First-principles data

* melt-quenched amorphous S₇₃Ge₁₀Sb₁₀Si₇: r2SCAN+D3 (remark: a learned potential made the glass) energy of formation per atom -0.249 eV per atom
* melt-quenched amorphous Al₀.₆Si₀.₂₆B₀.₁₄O₁.₀₉N₀.₃₆: r2SCAN+rVV10 (remark: a learned potential made the glass) mass density 2.916 g/cm^3, elastic modulus (E) 145 GPa, average cation coordination number 4.11, mean bond distance 1.750 Å, ΔE_form -2.52 eV per atom
* melt-quenched amorphous B₂O₃-Al₂O₃-Y₂O₃ (molar ratio 53:35:12): r2SCAN+rVV10 (remark: a learned potential made the glass) mass density 2.887 g/cm^3, elastic modulus (E) 81.4 GPa, average cation coordination number 4.09, mean bond distance 1.750 Å, ΔE_form -2.94 eV per atom
* melt-quenched amorphous Si₀.₈₁Ca₀.₁₉O₀.₉₄N₀.₅₈: r2SCAN with HSE06's shift (remark: a learned potential made the glass) computed Tauc gap 5.36 eV, n(633 nm) 1.742